Computed values

At the rev-vdW-DF2 level, CH₂NH₂(ads) → CH₂NH(ads) + H(ads) on the Ru(101̄5) surface (remark: not checked against measurements) shows a reaction energy at infinite separation of the adsorbed species of -0.28 eV.
According to r2SCAN+rVV10//rev-vdW-DF2, CHCO* → CHC* + O* on Rh(111) precovered with 6.0 O/nm² (1.01 nm² surface supercell) (remark: not checked against measurements; the slab's lower magnetic state isn't used) has a reaction energy at infinite separation of the adsorbed species of 0.83 eV.
At the HSE06-D3(BJ)//r2SCAN+rVV10 level, the reaction O-H* + Si2H6 → O-SiH2(SiH3)* + H2 on a-SiO₂ slab with 4.1 surface OH per nm² (1.45 nm² surface unit cell) (remark: not checked against measurements; one patch of a glass that a learned potential made; the slab has a lower form) shows an E(adsorbed products) − E(separated reactants) of -1.08 eV, a net reaction energy with reactants and products at infinite separation of -1.02 eV and an energy of desorption of the volatile product of 0.06 eV.
According to optB88-vdW//r2SCAN+rVV10, the reaction Si-H* + aniline → Si-NHPh* + H2 on β-Si₃N₄(0001) with 6.0 Si-H/nm² and 6.0 NH/nm² (1.50 nm² surface unit cell) (remark: not checked against measurements) has an E(adsorbed products) − E(separated reactants) of -0.81 eV, a net reaction energy with reactants and products at infinite separation of -0.70 eV and an energy of desorption of the volatile product of 0.12 eV.
At the rev-vdW-DF2 level, the reaction Ti(CH3CH(CH3)O)4(NH2)* → Ti(CH3CH(CH3)O)4(NH)* + H* on N/Ti-terminated TiN(100) (remark: this method puts whole depositions too far uphill) shows a reaction energy at infinite separation of the adsorbed species of 0.99 eV.
According to RPBE//rev-vdW-DF2, breakdown of CCCHCC already adsorbed on Al/Rh-terminated RhAl(110) into CHCC* and C2* (remark: not checked against measurements) has a reaction energy at infinite separation of the adsorbed species of 0.91 eV.
According to r2SCAN+rVV10//rev-vdW-DF2, the reaction Zn(C2H5)(dmap)* → Zn(dmap)* + C2H5* on Cu(111) (dmap: 1-dimethylamino-2-propoxide) (remark: this method puts whole depositions too far uphill) has a reaction energy at infinite separation of the adsorbed species of -0.05 eV.
According to r2SCAN+rVV10, the reaction Br* + H* → HBr(g) (recombinative desorption) at the two atoms of one dimer (Ge-Br and Ge-H) on otherwise H-passivated Si(001)-2×1 surface (surface cell area 2.36 nm²) (remark: not checked against measurements) has a net reaction energy to the desorbed, separated products of 2.40 eV, a ΔE_rxn (adsorbed products, before desorption) of 2.01 eV and an energy required to desorb the gaseous product of 0.39 eV.
According to ωB97M-V//r2SCAN+rVV10, the reaction Si-H* + SiMe3(NMe2) → Si-SiMe3* + HNMe2 (SiMe3(NMe2) = (dimethylamino)trimethylsilane) on H-terminated Si(110) (one H per top-layer Si atom) (1.25 nm² surface unit cell) (remark: not checked against measurements) has an E(adsorbed products) − E(separated reactants) of 0.01 eV, a net reaction energy with reactants and products at infinite separation of 0.37 eV and an energy of desorption of the volatile product of 0.36 eV.
According to r2SCAN+rVV10//rev-vdW-DF2, the step in which adsorbed HCOOH and adsorbed Cl react to give adsorbed HCOO and adsorbed HCl on W(110) (remark: not checked against measurements) has a reaction energy at infinite separation of the adsorbed species of 1.40 eV.
At the RPBE//rev-vdW-DF2 level, splitting of an adsorbed CO species into atomic C and atomic O, both adsorbed on Mo(111) (remark: not checked against measurements) shows a reaction energy at infinite separation of the adsorbed species of -0.62 eV.
At the r2SCAN+rVV10//rev-vdW-DF2 level, the reaction CH3C* → CH3* + C* on Si-terminated ZrSi2(021) (axes c < a < b) (remark: not checked against measurements) shows a reaction energy at infinite separation of the adsorbed species of -0.61 eV.